When AuKCsP (space group #11) is calculated with HSE06 hybrid DFT, the average bond length from Cs to its 15 closest atoms is 3.857 Å.